Task: estimate the r2SCAN+rVV10 result for PtSn (10-11) [P6₃/mmc]/SiC (110) [F-43m].
Answer: minimum interfacial distance 2.15 angstrom and dipole-induced potential shift at the interface -0.60 eV

Q: What does r2SCAN+rVV10 give for NbN (10-10) [P-6m2]/Sc₂Te₃ (001) [Fddd]?
A: The minimum interfacial distance is 2.27 angstrom and the dipole-induced potential shift at the interface is 0.32 eV.

Task: estimate the r2SCAN+rVV10 result for Mo₂N (001) [I4₁/amd]/CaO (100) [Fm-3m].
Answer: minimum interfacial distance 2.31 angstrom and dipole-induced potential shift at the interface 2.36 eV

Q: What does r2SCAN+rVV10 give for HfTe₂ (0001) [P-3m1]/SnSe (100) [Pnma]?
A: The minimum interfacial distance is 3.48 angstrom and the dipole-induced potential shift at the interface is 0.29 eV.

Q: What does r2SCAN+rVV10 give for TiW (100) [Fd-3m] [bcc (100)]/BaZrN₂ (001) [P4/nmm]?
A: The minimum interfacial distance is 1.98 angstrom and the dipole-induced potential shift at the interface is 3.01 eV.

Task: estimate the r2SCAN+rVV10 result for Pd₂Si (10-10) [P-62m]/InGaSb₂ (100) [P-4m2] [zincblende (110)].
Answer: minimum interfacial distance 2.61 angstrom and dipole-induced potential shift at the interface 0.69 eV

Task: estimate the r2SCAN+rVV10 result for ScAl₃ (100) [Pm-3m]/In₆S₇ (101) [P2₁/m].
Answer: minimum interfacial distance 2.47 angstrom and dipole-induced potential shift at the interface -0.98 eV

Q: What does r2SCAN+rVV10 give for Pm-3m RuAl(110) on P-31m SrSb2O6(10-11)?
A: The minimum interfacial distance is 1.77 angstrom and the dipole-induced potential shift at the interface is 0.47 eV.

Q: What does r2SCAN+rVV10 give for Pm-3m VRh3(100) on Cmc21 Bi2GeO5(100)?
A: The minimum interfacial distance is 1.86 angstrom and the dipole-induced potential shift at the interface is -0.41 eV.

Q: What does r2SCAN+rVV10 give for NbSb₂ (20-1) [C2/m]/CaMg₂N₂ (0001) [P-3m1]?
A: The minimum interfacial distance is 2.95 angstrom and the dipole-induced potential shift at the interface is 1.62 eV.

Q: What does r2SCAN+rVV10 give for YIr₂ (100) [Fd-3m]/ZnAl₂Se₄ (100) [I-4]?
A: The minimum interfacial distance is 2.41 angstrom and the dipole-induced potential shift at the interface is -2.00 eV.

Q: What does r2SCAN+rVV10 give for Pd (100) [Fm-3m]/MgSiAs₂ (110) [I-42d]?
A: The minimum interfacial distance is 2.30 angstrom and the dipole-induced potential shift at the interface is 0.77 eV.

Q: What does r2SCAN+rVV10 give for CrB (010) [Cmcm]/Al₂O₃ (100) [C2/m]?
A: The minimum interfacial distance is 2.07 angstrom and the dipole-induced potential shift at the interface is 1.06 eV.

Task: estimate the r2SCAN+rVV10 result for PdF₄ (110) [Fdd2]/Si (111) [Fd-3m].
Answer: minimum interfacial distance 1.59 angstrom

Q: What does r2SCAN+rVV10 give for Pnma PdSi(101) on F-43m GaAs(110)?
A: The minimum interfacial distance is 2.47 angstrom and the dipole-induced potential shift at the interface is 0.05 eV.

Task: estimate the r2SCAN+rVV10 result for TiB (001) [Pnma]/SrCuAs (10-10) [P6₃/mmc].
Answer: minimum interfacial distance 2.12 angstrom and dipole-induced potential shift at the interface 0.26 eV

Task: estimate the r2SCAN+rVV10 result for Nb₅B₆ (010) [Cmmm]/GaN (100) [F-43m].
Answer: minimum interfacial distance 2.09 angstrom and dipole-induced potential shift at the interface -3.11 eV

Q: What does r2SCAN+rVV10 give for Fm-3m Al(110) on I41/a AgTcO4(112)?
A: The minimum interfacial distance is 1.74 angstrom and the dipole-induced potential shift at the interface is -1.40 eV.

Task: estimate the r2SCAN+rVV10 result for Ta₂N (10-10) [P-31m]/SrCaGe (001) [Pnma].
Answer: minimum interfacial distance 2.49 angstrom and dipole-induced potential shift at the interface 1.77 eV

Task: estimate the r2SCAN+rVV10 result for Ta₆S (100) [C2/c]/HfO₂ (110) [Fm-3m].
Answer: minimum interfacial distance 2.02 angstrom and dipole-induced potential shift at the interface 2.09 eV

Q: What does r2SCAN+rVV10 give for Ta₂C (0001) [P-3m1]/CdS (111)A [F-43m]?
A: The minimum interfacial distance is 2.44 angstrom and the dipole-induced potential shift at the interface is 1.09 eV.

Task: estimate the r2SCAN+rVV10 result for P-3m1 Ni2In3(10-10) on I-42d ZnSnAs2(110).
Answer: minimum interfacial distance 2.31 angstrom and dipole-induced potential shift at the interface -0.47 eV

Task: estimate the r2SCAN+rVV10 result for MoSi₂ (001) [I4/mmm]/GeS (100) [Pnma].
Answer: minimum interfacial distance 2.23 angstrom and dipole-induced potential shift at the interface 0.51 eV

Task: estimate the r2SCAN+rVV10 result for Mo (100) [Im-3m]/B (01-12) [R-3m].
Answer: minimum interfacial distance 2.06 angstrom and dipole-induced potential shift at the interface -0.73 eV